Computed values

CH₃CHCHCH₂(ads) → CH₂CHCHCH₂(ads) + H(ads) on the Ir(100) surface
functional: RPBE//rev-vdW-DF2
remark: not checked against measurements
reaction energy for separately adsorbed reactants and products: -0.45 eV

dissociation of adsorbed CH₃CH₂OH into adsorbed CH₂CH₂OH and H on PF₃-precovered Mo(110) (3.6 PF₃ per nm²), surface cell area 1.12 nm²
functional: rev-vdW-DF2
remark: not checked against measurements
reaction energy for separately adsorbed reactants and products: -0.57 eV

reaction Zr(CH3O)(MeCp)2(CH3)* → Zr(CH3O)(MeCp)2* + CH3* on Si-terminated ZrSi2(021) (axes c < a < b)
functional: rev-vdW-DF2
remark: this method puts whole depositions too far uphill
reaction energy for separately adsorbed reactants and products: -1.16 eV

SnF4(001), ligand transfer F* + BCl3 → Cl* + BFCl2, which hands Cl to a top Sn atom (originally bonded to 6 F; already with 2 Cl in place of as many F), 1.65 nm² cell
functional: r2SCAN+rVV10
remark: not checked against measurements; the product has a lower form
ΔE (separated reactants → separated products): 0.24 eV